Computed values

1. GaAgSc(100) (Immm, No. 71), 8.9 Å film: vdW-DF2 electronic DOS in a window of about ±0.2 eV centered on the Fermi energy 0.823 states/eV per atom
2. Ir3PtAl4 (P4/mmm), (110) surface, 6.2 Å film: r2SCAN electronic DOS in a window of about ±0.2 eV centered on the Fermi energy 0.582 states/eV per atom
3. PtLa2Se (R-3m, No. 166): r²SCAN+SOC electronic DOS in a window of about ±0.2 eV centered on the Fermi energy 0.500 states/eV per atom
4. Ni3Mg (P63/mmc, No. 194): v2-sregTM electronic DOS in a window of about ±0.2 eV centered on the Fermi energy 0.777 states/eV per atom, spin polarization near EF -60.16 %, maximum spin magnetic moment on a single atom 0.460 μB
5. TiTaWRu (P4mm), (110) surface, 4.4 Å film: PBEsol electronic DOS in a window of about ±0.2 eV centered on the Fermi energy 1.234 states/eV per atom
6. AlZnAg2Y4(10-10) (R-3m, No. 166), 4.4 Å film: PBEsol electronic DOS in a window of about ±0.2 eV centered on the Fermi energy 1.081 states/eV per atom
7. RuWTi2 (P4/mmm, No. 123): WC electronic DOS in a window of about ±0.2 eV centered on the Fermi energy 0.778 states/eV per atom, average vF 5.011 10⁵ m/s
8. Pt7Ti(100) (I4/mmm, No. 139), 9.7 Å film: r2SCAN electronic DOS in a window of about ±0.2 eV centered on the Fermi energy 0.787 states/eV per atom
9. AlCuPtZr (F-43m, No. 216): r2SCAN electronic DOS in a window of about ±0.2 eV centered on the Fermi energy 0.335 states/eV per atom, average vF 3.859 10⁵ m/s
10. CaGe2, (11-20)-oriented film, about 10 Å thick: PBEsol electronic DOS in a window of about ±0.2 eV centered on the Fermi energy 0.551 states/eV per atom
11. Hf3ZrPd2 (P4mm), (110) surface, 9.3 Å film: N12-SX electronic DOS in a window of about ±0.2 eV centered on the Fermi energy 0.406 states/eV per atom
12. PtRhGe(110) (F-43m, No. 216), 4.1 Å film: r²SCAN+SOC electronic DOS in a window of about ±0.2 eV centered on the Fermi energy 0.957 states/eV per atom
13. InPtCe(10-10) (P-62m, No. 189), 19.5 Å film: HSE06 electronic DOS in a window of about ±0.2 eV centered on the Fermi energy 0.656 states/eV per atom
14. Al2Cu4Ni (Cm, No. 8): LDA electronic DOS in a window of about ±0.2 eV centered on the Fermi energy 0.325 states/eV per atom
15. Ir3Mg2Sb, (10-10)-oriented film, about 8 Å thick (on the ordered crystal's own axes), with Zn for the outermost Mg: HSEsol electronic DOS in a window of about ±0.2 eV centered on the Fermi energy 0.437 states/eV per atom
16. Co2DyGe2 (I4/mmm, No. 139): HSEsol electronic DOS in a window of about ±0.2 eV centered on the Fermi energy 0.239 states/eV per atom, spin polarization near EF -1.77 %, maximum spin magnetic moment on a single atom 5.051 μB